First-principles data

trigonal Al1 Hf1 O9 Sr3 Ta1 (P3c1)
functional: r2SCAN meta-GGA
formation energy per atom: -3.45 eV atom⁻¹

monoclinic Ba1 P2 Si1 (C2/c)
functional: r2SCAN meta-GGA
formation energy per atom: -0.88 eV atom⁻¹

orthorhombic hafnium tantalum silicide HfTa₃Si₂ (Fmm2)
functional: r2SCAN meta-GGA
formation energy per atom: -0.64 eV atom⁻¹

chalcopyrite beryllium silicon nitride (I4̄2d)
functional: HSE06+D3
formation energy per atom: -1.41 eV atom⁻¹

Na8Lu4Bi4HTe16 (C2/m), no spin
functional: r²SCAN+rVV10
formation energy per atom: -0.98 eV atom⁻¹

W2TeS3 (P63/mmc)
functional: r²SCAN+rVV10
formation energy per atom: -0.69 eV atom⁻¹

cubic lithium copper telluride Li₅Cu₃Te₄ (P4̄3m)
functional: r²SCAN+rVV10
formation energy per atom: -0.70 eV atom⁻¹

tetragonal B1 N3 Ni2 Sr2 (P4/mmm)
functional: r2SCAN meta-GGA
formation energy per atom: -0.81 eV atom⁻¹

cubic Ru₂VGa intermetallic (Fm3̄m)
functional: r²SCAN+rVV10
formation energy per atom: -0.56 eV atom⁻¹

monoclinic Gd₂Ge₂O₇ (gadolinium pyrogermanate) (C2/m)
functional: HSE06 hybrid DFT
formation energy per atom: -2.65 eV atom⁻¹

tetragonal aluminum molybdenum oxide Al₂MoO₆ (P4₂/mnm)
functional: DFT (PBEsol)
formation energy per atom: -2.55 eV atom⁻¹

orthorhombic palladium tin telluride PdSnTe (Pbca)
functional: r2SCAN meta-GGA
formation energy per atom: -0.45 eV atom⁻¹